First-principles data

| Crystal | Space group | Case | Functional | Remark | Result | observed |
|---|---|---|---|---|---|---|
| OsSbS | #14 | +3% uniaxial strain along [100] | SevenNet-l3i5 (machine-learned potential) | - | total energy per atom referenced to zero strain 5.757 meV atom⁻¹; uniaxial stress σ (positive in tension) 3.246 GPa | - |
| Ga5P2As2Sb | #8 | -3% biaxial strain in the (001) plane | PBEsol+D3(BJ) | - | calculated smallest direct gap 0.614 eV | - |
| W2PtNi | Pmmm | +1.5% biaxial strain in the (001) plane, other dimensions held | DFT (PBE) | - | mean density of states in a window of roughly ±0.2 eV centred on EF 0.841 states/eV per atom; avg. Fermi velocity vF 3.420 10⁵ m/s; total energy per atom referenced to zero strain 13.29 meV atom⁻¹; avg. in-plane stress (+ = tension) 9.295 GPa | - |
| GeSiN2O | #4 | +2.4% biaxial strain in the (001) plane, other dimensions held | DFT (PBE) | - | me* 0.41 m_e | - |
| NiAs | #225 | - | DFT (PBE) | - | mean density of states in a window of roughly ±0.2 eV centred on EF 0.644 states/eV per atom; structural energy difference relative to the P63/mmc form 252.9 meV atom⁻¹ | - |
| Ag6AuPd | #123 | -0.8% biaxial strain in the (001) plane | vdW-DF-cx | - | mean density of states in a window of roughly ±0.2 eV centred on EF 0.215 states/eV per atom | - |
| Bi4AlCdSr2 | #119 | - | DFT (PBE) | - | E_f -0.41 eV atom⁻¹ | - |
| Li2BC2 | #139 | - | DFT (PBE) | - | E_f 0.70 eV atom⁻¹ | - |
| spinel CdIn2O4 | Fd-3m | +0.8% biaxial strain in the (001) plane | DFT (PBE) | - | ρ 6.601 g/cc; ⟨dNN⟩ 2.215 Å; minimum first-shell coordination distance d_min of In 2.211 Å; longest center-to-vertex distance in the In coordination polyhedron 2.225 Å; strain perpendicular to the (001) plane -1.045 % | unstrained CdIn2O4 (spinel, Fd-3m): density 6.92 g/cm³ (powder) |
| ZrTiBa2O6 | #123 | - | PET-OMAD-S (machine-learned potential) | - | atomic volume 13.6 Å3/atom | - |
| TaHf3S3Se5 | - | isolated sheet, +2% biaxial strain in its plane | r2SCAN meta-GGA | - | mean density of states in a window of roughly ±0.2 eV centred on EF 0.304 states/eV per atom | - |
| Fe2VTi | #123 | +2% biaxial strain in the (001) plane | DFT-LDA | - | magnetic moment per atom 0.13 μB per atom | - |
| tetragonal Mo2B | #140 | -2% biaxial strain in the (001) plane | DFT (PBEsol) | - | mean density of states in a window of roughly ±0.2 eV centred on EF 0.664 states/eV per atom; total energy per atom referenced to zero strain 16.40 meV atom⁻¹; avg. in-plane stress (+ = tension) -10.84 GPa | - |
| CSi3 | #12 | - | DFT (PBE) | - | atomic volume 15.7 Å3/atom | - |
| WTaTiN3 | #6 | - | optB88-vdW | - | atomic volume 10.3 Å3/atom | - |
| In2GeHfO7 | Cm | - | DFT (PBEsol) | doubtful: it includes the strain energy of another functional's geometry | E_f -2.11 eV atom⁻¹ | - |
| MoTaCSi | R3m | - | SevenNet-l3i5 (machine-learned potential) | - | B0 192 GPa | - |
| AlN | #225 | -4.5% biaxial strain in the (110) plane | DFT (PBE) | - | lowest zone-centre optic mode frequency (negative when imaginary) 478.5 1/cm | - |
| Nb2S3Se | #156 | at 1.5 GPa | GFN1-xTB (tight binding) | - | atomic volume 16.1 Å3/atom | - |
| V2O5 | - | sheet, +3% uniaxial strain along a shortest lattice vector, other dimensions held | r2SCAN meta-GGA | - | total energy per atom referenced to zero strain 7.452 meV atom⁻¹; 2D uniaxial stress σ (positive in tension) 2.784 N/m | - |
| NbLaS4 | #8 | at 1 GPa | PBE+D3(BJ) | doubtful | mean density of states in a window of roughly ±0.2 eV centred on EF 0.371 states/eV per atom | - |
| BiCd2Ba2AsF2 | #99 | - | DFT (PBE) | - | orientationally averaged effective hole mass (harmonic average) 0.249 m_e | - |
| Mg3Bi2S2Cl8 | C2/m | - | PET-OMAD-S+D3(BJ) (machine-learned potential) | without LO-TO splitting | highest Γ-point phonon frequency 472 1/cm | - |
| BeS2 | Cccm | +4.5% biaxial strain in the (001) plane | DFT (PBEsol) | - | a 5.630 Å; unit-cell parameter b 7.823 Å; c-axis lattice parameter 5.872 Å; ρ 1.878 g/cc; ⟨dNN⟩ 2.117 Å; minimum first-shell coordination distance d_min of S 2.117 Å | - |
| MoZrS5 | #6 | - | r2SCAN meta-GGA | doubtful: the cell's symmetry or starting geometry may have kept it from a lower structure | mean density of states in a window of roughly ±0.2 eV centred on EF 0.315 states/eV per atom | - |
| Ga2SeS | - | isolated sheet, +1.5% biaxial strain in its plane | PBE+D3(BJ) | doubtful | electron affinity (EA) 3.94 eV | - |
| Ni2CoFe2 | #107 | -3.6% uniaxial strain along [001] | DFT (PBEsol) | - | calculated energy band gap 0.00 eV | - |
| Sc2Se2Te | - | sheet, +3.6% biaxial strain in its plane | HSEsol | - | E_vac − E_VBM 6.46 eV | - |
| NdRh2As2 | P4/nmm | - | DFT (PBE) | doubtful | mean density of states in a window of roughly ±0.2 eV centred on EF 0.920 states/eV per atom; spin polarization around the Fermi energy 36.63 % | - |
| NiCoAl2 | P4/mmm | on the lattice of RuCoAl2 | DFT (PBE) | - | magnetic moment per atom 0.15 μB per atom | - |
| WMo2N3 | P-6m2 | - | DFT (PBEsol) | - | atomic volume 9.9 Å3/atom | - |
| LiCo3Fe3Ge4 | R3m | +0.5% biaxial strain in the (11-20) plane | DFT (PBE) | - | magnetic moment per atom 0.54 μB per atom | - |